Computed values

- LiAg4 (space group I4/mmm): DFT (r2SCAN) shear modulus 22 GPa, elastic modulus 61 GPa
- Ca2Th4P5 (space group R-3m): DFT (r2SCAN) polarization contrast in reflectance at 555 nm 1 points
- Zr4N3 (space group I4/mmm): DFT (r2SCAN) logarithmic moment ω_log of the Eliashberg spectral function at the r2SCAN level 23.1 meV, clean-limit London penetration depth (r2SCAN) 61 nm, clean-limit coherence length 44 nm, r2SCAN superconducting gap anisotropy on the Fermi surface 43 %, λ_ep⟨(ħω)²⟩ with the r²SCAN functional 855 meV²
- garnet Li3Sm3Te2O12: hybrid DFT (HSE06) (remark: 4f moments left out) total magnetic moment per atom 0.0 Bohr magnetons per atom
- Mn4FeGe3 (space group P-31m): DFT (r2SCAN) ΔE_f -0.2 eV per atom
- chalcopyrite-type ZnSnP2: DFT (r2SCAN) average volume per atom 23 Å3/atom
- Ir2Pt6BeSi3 (space group Cmmm), (010) surface: DFT (r2SCAN) work function 5.1 eV
- Cu2Nb4O11 (space group Cc): DFT (r2SCAN) average volume per atom 12 Å3/atom
- PmPd7H2 (space group Fm-3m): DFT (r2SCAN) average volume per atom 14 Å3/atom
- TlBaMg3V3O12 (space group C2/c): r2SCAN, harmonic lowest optical phonon frequency ω_opt(Γ) in r2SCAN (< 0 if imaginary) 34 cm⁻¹, highest zone-centre mode frequency from r²SCAN, neglecting LO–TO splitting 903 cm⁻¹, DFT (r2SCAN) frequency of the lowest-lying period-doubling lattice mode (imaginary taken as negative) 32 cm⁻¹, frequency of the leading phonon instability in r²SCAN (negative, 0 if no mode is unstable) 0 cm⁻¹, r²SCAN maximum phonon frequency ω_max 920 cm⁻¹, average phonon frequency ⟨ω⟩ calculated with r2SCAN 369 cm⁻¹
- BaBi2O6 (space group P-31m): DFT (r2SCAN) total magnetic moment per atom 0.0 Bohr magnetons per atom
- Zn3ZrTi2N6 (space group P31m), gap: HSE06, wavelength: 589, thickness: 500: r2SCAN with independent particles and HSE06's gap, at 589 nm refractive index at 589 nm (for photon energies below the direct gap) 3.13, optical birefringence at λ = 589 nm (provided ħω is below the direct bandgap) 0.336
- CaRuSi3 (space group I4mm): DFT (r2SCAN) shear modulus 27.7 GPa, elastic modulus 76.8 GPa
- NiScO3 (space group P2_1/c): r2SCAN+U crystal density 5.25 g/cc, energy relative to competing phases 45 meV per atom
- Ga4Sb3As (space group I-42m), gap: own, wavelength: 365, period: 100, width: 30, height: 150: Meep, on r2SCAN ER of the wire-grid polarizer (WGP) at 365 nm 43.4 dB, transmittance of the wire-grid polariser at a wavelength of 365 nm 58 %
- Ti2VC3 (space group Immm): DFT (r2SCAN) r2SCAN Fermi-surface spread of the superconducting gap Δ_k, including any spin-orbit correction 58 %, London penetration depth λ_L in the clean limit 52 nm, ξ_0 (clean limit, r2SCAN + any SOC correction) 108 nm, λ⟨ω²⟩ (r2SCAN, with any SOC correction) 1238 meV², ω_log (r2SCAN, with any SOC correction) 36.9 meV
- Sr3Ni2O5 (space group Immm): hybrid DFT (HSE06) (remark: with a line 87% as strong at 483 cm⁻¹) position of the strongest IR peak (HSE06) 538 cm⁻¹
- Cu3ZrTeI5 (space group P3_1): r2SCAN+rVV10 total magnetic moment per atom 0.0 Bohr magnetons per atom
- Mg12SeS22 (space group P-3): hybrid DFT (HSE06) theoretical band gap 3.4 eV
- Be4O3(SeO4) (space group P1): DFT (r2SCAN) shear modulus 54 GPa, elastic modulus 132 GPa
- MgSiAs2 (space group Pna2_1): DFT (r2SCAN) total magnetic moment per atom 0.0 Bohr magnetons per atom
- Ca3As2O6 (space group P21/c), temperature: 300: DFT (r2SCAN) largest principal value of the lattice thermal conductivity tensor at 300 K calculated with the r²SCAN functional 1.48 W m-1 K-1, average LTC at 300 K excluding isotope scattering, from r2SCAN Boltzmann transport calculations 1.29 W m-1 K-1, four-phonon contribution to the total scattering rate of heat-carrying phonons at 300 K (BTE, r2SCAN) 13.3 %, κ-weighted median phonon MFP (r2SCAN, BTE, 300 K) 8.2 nm, phononic thermal conductivity κ_ph parallel to the crystallographic a axis at 300 K from the BTE at the r2SCAN level 1.44 W m-1 K-1, κ_ph(300 K) parallel to b from the Peierls–Boltzmann equation at the r²SCAN level 1.16 W m-1 K-1
- BaMg(TeO3)2 (space group R-3): DFT (r2SCAN) crystal density 5.13 g/cc, energy relative to competing phases 271 meV per atom, cohesive energy 4.27 eV per atom
- AlTaO4 (space group Cmmm): DFT (r2SCAN) theoretical band gap 2.4 eV